DFT results

rev-vdW-DF2 gives a bilayer of H-WSTe (S-W-Te from the bottom) in AbA AcA stacking (registry given bottom first, anions in caps) (remark: not checked against measurements; rough, as the gap is nearly or fully closed; sensitive to the choice of valence shells) an energy relative to AbA BaB stacking of 82.19 meV per unit cell and an interlayer spacing between the facing atomic planes of 3.813 Å.